Calculated properties

| formula | space group | case | method | remark | result |
|---|---|---|---|---|---|
| AlI(a) → Al(a) + I(a) dissociation step on the Mo(110) facet | - | - | RPBE//rev-vdW-DF2 | - | activation barrier relative to the adsorbed reactant 0.01 eV; apparent activation energy relative to the gas-phase reactant -2.38 eV |
| gas-phase ion-pair formation e⁻ + Fe(OH)(Me-amd) → Fe(Me-amd)⁺ + OH⁻ + e⁻ | - | Me-amd: N,N'-dimethylacetamidinato | r²SCAN-D4//ωB97X-D3(BJ) | not checked against measurements | thermochemical threshold at 0 K 8.88 eV |
| rock-salt TiN | Fm-3m | Sn on Ti's site next to a vacancy of Ti, in the lowest form on its migration path | DFT (r2SCAN) | a rival form or path lies close; not checked against measurements | minimum principal component of the elastic dipole tensor (positive = expansive) 5.3 eV; median of the three elastic dipole tensor eigenvalues (positive when the crystal tends to expand) 5.9 eV; largest principal value of the elastic dipole tensor (positive for lattice expansion) 6.9 eV |
| coherently strained Au on Pd(100) | - | 2 monolayers | r²SCAN+rVV10 | the slab's magnetism may be an artefact | work function Φ 5.32 eV; shortest adlayer–Pd(substrate) interatomic distance, first adlayer 2.84 angstrom; Bader charge per atom in the first layer -0.01 e; abs(ms) per atom in the topmost layer, Hirshfeld partitioning 0.00 Bohr magnetons; top-layer d-band center, εd − EF -3.58 eV |
| Σ5 (210)[001] symmetric tilt grain boundary in fcc Al | - | pulled along its normal at 0 K with the lateral lattice held, 32-site bicrystal 4.0 Å across at its narrowest with boundaries 15 Å apart, 450 eV cutoff, strain counted from the clean bicrystal's length, tension positive | DFT (PBEsol) | - | σnn(ε = 0%) 0.1 GPa; σnn(ε = 3%) 3.0 GPa; σnn(ε = 6%) 5.5 GPa; σnn(ε = 9%) 7.4 GPa; σnn(ε = 12%) 8.3 GPa; σnn(ε = 15%) 9.1 GPa |
| unsupported (011) nanosheet comprising 12 cationic layers of orthorhombic Pca21-Hf0.5Zr0.5O2 | - | polar axis c, Hf and Zr in alternate planes, bare, faces named by its polarization as cut | r²SCAN+rVV10 | not checked against measurements; the film left that phase as it relaxed, and what it became depends on the search | average bond length d_avg in cation layer 1 counted from the face on the positive side of the polarization 2.110 angstrom; average bond length d_avg in cation layer 2 counted from the face on the positive side of the polarization 2.136 angstrom; average bond length d_avg in cation layer 3 counted from the face on the positive side of the polarization 2.115 angstrom; average bond length d_avg in cation layer 4 counted from the face on the positive side of the polarization 2.126 angstrom; average bond length d_avg in cation layer 5 counted from the face on the positive side of the polarization 2.120 angstrom; average bond length d_avg in cation layer 6 counted from the face on the positive side of the polarization 2.123 angstrom |
| amorphous SiO2 with 4.1×10¹⁴ OH/cm² | - | reaction O-H* + GeCl4 → O-GeCl3* + HCl, 1.45 nm² cell | rev-vdW-DF2//r²SCAN+rVV10 | r2SCAN+rVV10 missed its lab check on barriers; a higher saddle may lie on the way; one patch of a glass that a learned potential made; the slab has a lower form | transition-state energy referenced to the reactants at infinite separation 0.47 eV |
| atomistic model 2 of a layer of SiO2 on top of Si3N4 | - | N atom (bonded to 1 N at 1.55 Å and 2 Si at 1.69 to 1.78 Å; 0.0 Å from the defect's centre; 5.3 Å into the amorphous Si3N4 from the interface) at an N dangling bond (backed by two Si) (charge +1; 5.3 Å into the amorphous Si3N4 from the interface) in a stack | PBEsol ΔSCF on HSE06 geometries | atoms' shifts narrowly missed their lab check; one small model of the interface | change in the same atom's N 1s binding energy on introducing the defect 1.91 eV; initial-state contribution to the N 1s core-level shift relative to the same atom without the defect 2.58 eV; contribution of final-state screening to the nitrogen 1s XPS shift compared with the same atom without the defect -0.67 eV |
| a free-standing (110) film of 8 cation layers cut from polar orthorhombic (Pca21) HfO2 | - | polar axis c, with 5 H2O taken up on each face per 36 Å² cell | r²SCAN+rVV10 | not checked against measurements; some molecules are loosely bound and turn easily; sensitive to the arrangement of H | average cation Bader charge in cation layer 7 (counted from the surface with the higher vacuum level) 2.66 e; average cation Bader charge in cation layer 8 (counted from the surface with the higher vacuum level) 2.68 e |
| (benzene)(1,3-cyclohexadiene)ruthenium adsorbed on diamond(100)-(2×1), with one H on each dimer atom | - | coverage 0.99 per nm², intact | r²SCAN+rVV10 | not checked against measurements | binding energy to the surface (negative if bound) -0.57 eV |
| GaAs (F-43m) with 6.25% of the Ga atoms replaced by Cd (1.4×10²¹ cm⁻³) | - | periodic array of neutral dopants, at the undoped r2SCAN lattice, no spin-orbit coupling | HSE06 on r²SCAN geometries | this method missed its lab check | increase in the optical absorption threshold energy 0.560 eV; hole Drude effective mass 0.441 mₑ; unscreened Drude plasma energy 2.07 eV |
| reaction NiCp(NO)(g) + 2 Al(CH3)3(g) → NiAl(s) + Al(CH3)2Cp(g) + HCN(g) + CO(g) + 3/2 H2(g) + 2 CH4(g) | - | - | optB88-vdW//rev-vdW-DF2 | this method missed its lab check, putting depositions too far uphill | electronic reaction energy ΔEr -1.51 eV; reaction Gibbs energy at 200 °C with all gaseous species at partial pressures of 1 bar -3.68 eV; reaction Gibbs energy at 300 °C with all gaseous species at partial pressures of 1 bar -4.07 eV; reaction Gibbs energy at 400 °C with all gaseous species at partial pressures of 1 bar -4.45 eV |
| amorphous InGaZnO_x (In/Ga/Zn molar ratio 2/1/1) | - | O atom (bonded to 3 In and 1 Zn; 2.78 Å from the defect) at an O vacancy (charge +2; the missing O was bonded to 2 In, 1 Ga and 1 Zn; nearest metals In at 2.1 Å, Zn at 2.4 Å, Ga at 2.4 Å, In at 2.7 Å and In at 3.5 Å) | DFT (r2SCAN) | such values missed their lab check; a learned potential made the glass; the structure isn't a minimum in HSE06; the sign means little, as η is near 1 | oxygen-17 quadrupolar coupling C_Q 1.84 MHz; EFG asymmetry parameter η 0.93 |
| interstitial molecular O2 in amorphous In-Ga-Zn-O with In:Ga:Zn of 2:1:3 | - | mean over sites beside voids | hybrid DFT (HSE06) | a learned potential made the glass; not checked against measurements, and a related check on crystals missed | effective correlation energy U 0.14 eV |
| short-circuited V(001)/BaTiO3(001)/V(001) capacitor with a tetragonal P4mm film | - | 16 cation planes thick, ending in TiO2 below and BaO above, bcc V strained to fit the film, abrupt single-domain model, polarized away from the top interface, reached by spontaneous reversal from the opposite polarity, planes counted from the interface that the polarization points away from | r²SCAN+rVV10 | not checked against measurements; the electrode is strained by up to 5.9% | out-of-plane polar offset Δz(cation–anion) at cation plane 1 0.56 angstrom; out-of-plane polar offset Δz(cation–anion) at cation plane 2 0.25 angstrom; out-of-plane polar offset Δz(cation–anion) at cation plane 3 0.21 angstrom; out-of-plane polar offset Δz(cation–anion) at cation plane 4 0.20 angstrom; out-of-plane polar offset Δz(cation–anion) at cation plane 5 0.17 angstrom; out-of-plane polar offset Δz(cation–anion) at cation plane 6 0.17 angstrom |
| an isolated pair of neutral Al and Se atoms | - | lowest electronic state found, relative to the separate atoms | scalar-relativistic LDA | not checked against measurements | interaction energy at a separation of 0.2 Å 8410.3 eV; interaction energy at a separation of 0.25 Å 5265.5 eV; interaction energy at a separation of 0.3 Å 3435.2 eV; interaction energy at a separation of 0.35 Å 2323.4 eV; interaction energy at a separation of 0.4 Å 1633.3 eV; interaction energy at a separation of 0.45 Å 1190.6 eV |